Calculated properties

Co$_{2}$WHf$_{3}$Ge$_{3}$ (Amm2, orthorhombic), on the lattice of Ti3WCo2Ge3; HISS; calculated band gap E$_{g}$: 0.0 eV
Sr2Zn2As3 (C2/m); N12 (remark: doubtful: the gap is so narrow that the bands may be crossed or inverted); calculated band gap E$_{g}$: 0.0 eV
Pt3CuNi4 (Pmm2); MGGAC; calculated band gap E$_{g}$: 0.0 eV
Ga$_{2}$Ag$_{2}$Y (I4/mmm, tetragonal), at 2.5 GPa; PBEsol; calculated band gap E$_{g}$: 0.0 eV